Calculated properties

RbScSnTe3 (#11) was studied in r2SCAN+rVV10, where its mean atoms-in-molecules (AIM) charge on Rb equals 0.80 e, its mean atoms-in-molecules (AIM) charge on Sc equals 1.71 e, its mean atoms-in-molecules (AIM) charge on Sn equals 0.49 e and its mean atoms-in-molecules (AIM) charge on Te equals -1.00 e.
Within r2SCAN+rVV10 shifted to the HSE06 gap, Ba2MgP2 (#72) is found to have a n∞ of 2.76, an electronic contribution to the dielectric constant of 7.59, an index of refraction n for 589 nm light of 3.16, an optical birefringence (λ → ∞) of 0.140, a double refraction for 589 nm light of 0.146 and a direct absorption onset at α = 1 μm⁻¹ of 1.32 eV.
Within HSE06 hybrid DFT, FrTmHgSe3 (#63) (remark: 4f levels left out) is found to have a calculated bandgap energy of 2.25 eV.
Pd2GaAl8 (#12) was studied in r2SCAN meta-GGA, where its 4d-projected electron count per Pd site in the occupied bands equals 9.3, its normalized first moment of the occupied Pd 4d projected density of states about EF equals -4.79 eV, its 4s-projected electron count per Ga site in the occupied bands equals 1.1, its normalized first moment of the occupied Ga 4s projected density of states about EF equals -6.46 eV, its 4p-projected electron count per Ga site in the occupied bands equals 2.2 and its normalized first moment of the occupied Ga 4p projected density of states about EF equals -4.40 eV.
MnAuSn (F-43m) was studied in r2SCAN meta-GGA, where its bulk modulus B0 equals 91 GPa.
Ca2Rh3IrSi4 (#115) was studied in r2SCAN meta-GGA, where its width of the hyperbolic region equals 0.00 eV and its ⟨ε2^inter⟩ (800–2500 nm) equals 40.
Pt12AgSb3 (#123) was studied in r2SCAN meta-GGA, where its optical dielectric constant (real part, 633 nm) equals 11 and its ε2 at 633 nm equals 37.
NaNpGeO5 (#15) was studied in r2SCAN+U, where its size of the Ge NMR quadrupolar coupling CQ equals 15.2 MHz and its highest Ge NQR frequency equals 2.52 MHz.